- Zr3Mn3Ge2Si (P-62m, #189): r²SCAN bulk modulus 124 GPa
- CaLaFeMoO6 (Pc, #7): r2SCAN+U bulk modulus 179 GPa
- MgZr3Tc2 (P4/mmm): r²SCAN wavelength (dip in reflectance) 520 nm, reflectance (dip in reflectance) 50 %
- C12H17N3O2 (P-1, #2): r2SCAN+rVV10 mean Bader charge (C) 0.35 e, mean Bader charge (H) 0.14 e, mean Bader charge (O) -1.25 e, mean Bader charge (N) -1.33 e
- CoTiO3 (R-3): r2SCAN+U hole mass (in the ab plane) 9.6 m_e, hole mass (along c) 24 m_e
- intermetallic Sc2RuGa3 (P63/mmc, #194): r²SCAN colour CIELAB (L*) 78, colour CIELAB (a*) -1, colour CIELAB (b*) 4, colour CIELAB (C*) 4
- Ba9Y2Si6O24 (R-3): r2SCAN shifted to the HSE06 gap onset of direct absorption at 1 per μm 6.48 eV, calculated onset above band gap 0.20 eV, onset of direct absorption at 10 per μm 6.90 eV, direct absorption at 589 nm 0.00 per μm, efficiency of an ideal solar cell 0.5 μm thick by direct absorption 0.0 %
- Rh4Zn2SnGe (rhodium zinc tin germanide) (P4/mmm, #123): r²SCAN states at the Fermi level 0.30 per eV per atom
- intermetallic ScTi2Zn3 (P4/mmm, #123): r²SCAN states at the Fermi level per eV per atom of its element (Sc 3d) 0.66, states at the Fermi level per eV per atom of its element (Ti 3d) 0.70, states at the Fermi level per eV per atom of its element (Zn 3d) 0.010
- intermetallic YAg5Al2 (Immm, #71): r²SCAN formation energy -0.1 eV per atom
- Sc4Sb2O (I4/mmm, #139), 121Sb Mössbauer spectroscopy: r²SCAN isomer shift against InSb (Sb) 2.13 mm/s, quadrupole coupling (Sb) -0.08 mm/s, field gradient Vzz (Sb) 0.176 ×10²¹ V/m², field gradient's asymmetry (Sb) 0.00
- TlSrInF6 (thallium strontium indium fluoride) (Imma, #74): r2SCAN shifted to the HSE06 gap refractive index at 589 nm (along a) 1.59, refractive index at 589 nm (along b) 1.57, refractive index at 589 nm (along c) 1.59
- C13H9N3O6S4 (P-1, #2): r2SCAN+rVV10 nearest neighbours (C–H) 1.08 Å, nearest neighbours (O–N) 1.22 Å, nearest neighbours (C–C) 1.34 Å, nearest neighbours (C–S) 1.73 Å
- Pt8Ge (platinum germanide) (I4/mmm, #139): r²SCAN colour CIELAB (L*) 85, colour CIELAB (a*) 0.00, colour CIELAB (b*) 1, colour CIELAB (C*) 1
- KNaCuP2O7 (P21/c): r²SCAN formation energy -2.2 eV per atom
- intermetallic ZrPd7Au4 (P-1, #2): r²SCAN states at Fermi level with spin-orbit coupling 0.37 per eV per atom
- cuprorivaite (CaCuSi4O10): r2SCAN+U net magnetic moment 0.1 μB per atom
- Zn3Mo2O9 (zinc molybdenum oxide) (P21/m, #11): r²SCAN shear modulus 27.9 GPa, Young's modulus 70.9 GPa, Poisson ratio 0.27, density 4.32 g/cm³, hydrostatic bulk modulus 48.9 GPa, universal anisotropy index 0.45
- LaPdGaGe2 (lanthanum palladium gallium germanide) (I-4m2, #119): r²SCAN colour CIELAB (L*) 80, colour CIELAB (a*) -3, colour CIELAB (b*) 1, colour CIELAB (C*) 3
- La3Pt2Cu2Ge4 (lanthanum platinum copper germanide) (Immm, #71): r²SCAN volume 21 Å³ per atom
- intermetallic NaLi2GdBi2 (P-3m1, #164): r²SCAN electrons per atom (filled shells, Gd 5d) 1.9, electrons per atom (filled shells, Gd 4f) 7.1, band centre from the valence band top (filled shells, Gd 4f) -6.31 eV, electrons per atom (filled shells, Bi 6s) 1.7, band centre from the valence band top (filled shells, Bi 6s) -10.83 eV, electrons per atom (filled shells, Bi 6p) 4.4
- C2H4AgN5O5 (Cc, #9): r2SCAN+rVV10 mean electron effective mass 15.00 electron masses
- tetragonal BiCoO3 (P4mm): r2SCAN+U quadrupole coupling size (Co) 148 MHz, highest NQR line (Co) 31.8 MHz
- Na2Mg(SO4)2·4H2O (P21/c, #14): r²SCAN electron mass (at 17° from c) 0.51 m_e, electron mass (across that direction) 0.54 m_e